Crystal & Space group & Theory & Result \\
\hline
Ba3CrS5 & P63/mcm & r2SCAN+rVV10 & mean Ba Bader volume 24.8 Å³; mean Cr Bader volume 9.8 Å³; mean S Bader volume 27.1 Å³ \\
rhombohedral In$_2$Cu$_9$Ca & R$\bar{3}$m & r²SCAN & mean Ca Bader volume 12.7 Å³; mean Cu Bader volume 13.8 Å³; mean In Bader volume 18.8 Å³ \\
orthorhombic GaMoSc & Imma & r²SCAN & mean Sc Bader volume 11.9 Å³; mean Mo Bader volume 21.7 Å³; mean Ga Bader volume 19.1 Å³ \\
monoclinic MoGdO$_4$Cl & C2/m & r²SCAN & mean Gd Bader volume 14.5 Å³; mean Mo Bader volume 11.0 Å³; mean O Bader volume 16.4 Å³; mean Cl Bader volume 31.3 Å³ \\